| compound | case | method | calculated electronic band gap [eV] |
|---|---|---|---|
| ZrSn$_{3}$S$_{8}$ | free-standing 2D crystal, uniaxial strain ε$_{yy}$ = +1.5%, y in-plane and ⊥ shortest lattice vector | DFT-PBE | 0.68 |